DFT results

Calculations on an O atom (bonded to 1 Ga and 3 Zn; 3.57 Å from the defect) at an O vacancy (charge +2; the missing O was bonded to 2 In and 2 Zn; nearest metals Zn at 2.3 Å, In at 2.5 Å, Zn at 3.1 Å, Ga at 3.3 Å and In at 3.3 Å) in underdense amorphous InGaZnO4 of density 5.24 g/cm³ with r²SCAN (remark: such values missed their lab check; a learned potential made the glass) yield a quadrupole coupling C_Q of ¹⁷O of -3.43 MHz and a field-gradient asymmetry η of 0.15.